Sc2CuPdAl2 [No. 12] by r2SCAN → average of the 16 shortest interatomic distances from the Sc site 3.088 angstrom